PET-MAD-S 1.6 (machine-learned potential) run on Al2As7B3Ga2 (space group I-4m2, tetragonal), uniaxial [100] strain of -2.4% finished: mean atomic volume = 18 Å3/atom